Computed values

compound	case	theory	remark	⁷¹Ga quadrupolar coupling constant C_Q [MHz]
low-density a-InGaZnO₄ (ρ = 5.53 g/cm³)	Ga atom (bonded to 4 O at 1.82 to 1.86 Å), pristine structure from quench run 3	r2SCAN with semicore states	such values missed their lab check; a learned potential made the glass	24.1